First-principles data

an O vacancy with added H and OH near the interface of amorphous SiO2 on amorphous InGaZnO4 (model 2), 1.7 Å into the amorphous SiO2 from interface 1 by HSE06 (remark: one site in one model; a lower structure may be missing; not checked against measurements) => binding energy (positive if bound) relative to a free H atom and a free OH radical (charge 0 before and after) 7.91 eV, binding energy (positive if bound) relative to a free H atom and a free OH radical (Fermi level at the CBM of amorphous InGaZnO4) 7.91 eV
surface reaction cyclo[C(CH2CH3)(SiI3)CHCHCHCH](ads) → cyclo[C(CH2CH3)(SiI2)CHCHCHCH](ads) + I(ads) on NiSi(111) with mixed Ni/Si termination by harmonic transition-state theory on optB88-vdW//rev-vdW-DF2 (remark: the same calculation in rev-vdW-DF2 missed its lab check on barriers; the barrier may be too low, as DFT didn't follow the whole path) => log₁₀ of the forward rate constant kf (s⁻¹) at 200 °C 8.1, log₁₀ of the forward rate constant kf (s⁻¹) at 300 °C 9.1, log₁₀ of the forward rate constant kf (s⁻¹) at 400 °C 9.8, log10 of the reverse rate constant in s⁻¹ at 300 °C, per site at unit coverages -6.6, log10 of the reactive sticking coefficient at 300 °C 0.0
surface reaction OSiO_ads → SiO_ads + O_ads on single-crystal Ru(0001) by RPBE//rev-vdW-DF2 (remark: not checked against measurements) => reaction energy at infinite separation of the adsorbed species -0.05 eV
Al (Fm-3m), compression ∥ [100], all other σij = 0 by r²SCAN => deformation energy (11.2% compressive strain) 63.8 meV atom⁻¹, deformation energy (12% compressive strain) 72.2 meV atom⁻¹, deformation energy (12.5% compressive strain) 77.2 meV atom⁻¹, deformation energy (13% compressive strain) 82.1 meV atom⁻¹, deformation energy (14% compressive strain) 91.0 meV atom⁻¹
In-Ga-Zn oxide (amorphous, 4:1:1 metal atomic ratio), O atom (bonded to 4 In; 2.81 Å from the defect) at interstitial H (charge -1; as a hydroxyl; nearest metals In at 2.4 Å, In at 2.4 Å, In at 2.5 Å, In at 2.9 Å and Ga at 3.0 Å) by LAK on r2SCAN geometries (remark: such values missed their lab check; a learned potential made the glass; metals trap two of the electrons, and in HSE06 such forms are almost never as stable as charge +1; includes a lasting rearrangement of the glass) => C_Q (e²qQ/h) of ¹⁷O -2.20 MHz
monoclinic ZrO2, point defect N_i, charge state -1, at the O site coordinated by 3 Zr at 2.05–2.16 Å by r²SCAN (remark: such values missed their lab check) => O 1s XPS binding energy shift from the pristine host (initial-state approximation, one atom 2.9 Å away from the defect center) -0.17 eV, O 1s XPS binding energy shift from the pristine host (initial-state approximation, one atom 3.1 Å away from the defect center) -0.15 eV, O 1s XPS binding energy shift from the pristine host (initial-state approximation, one atom 3.2 Å away from the defect center) -0.10 eV, O 1s XPS binding energy shift from the pristine host (initial-state approximation, one atom 3.3 Å away from the defect center) -0.18 eV, O 1s XPS binding energy shift from the pristine host (initial-state approximation, one atom 3.5 Å away from the defect center) -0.33 eV, O 1s XPS binding energy shift from the pristine host (initial-state approximation, one atom 3.6 Å away from the defect center) -0.26 eV
the gas-phase reaction Ti(tBu)Cl3 → TiCl3 + tBu by a collision-limit estimate on ωB97M(2)//PBE0-D3(BJ) (remark: not checked against measurements) => upper limit of log10 k∞ (k∞ in s⁻¹) at 200 °C -2.5, upper limit of log10 k∞ (k∞ in s⁻¹) at 300 °C 1.3, upper limit of log10 k∞ (k∞ in s⁻¹) at 400 °C 4.0
wurtzite GaN doped with 25% Y on the cation sites, stress-free, single Ga36Y12N48 special quasirandom structure, collective polarization reversal through the hexagonal-BN-like intermediate by r2SCAN+rVV10 => volume per cation site (TS) 24.95 Å3, lattice parameter ratio c/a of the transition-state structure 1.370, calculated band gap Eg (at the transition state) 1.50 eV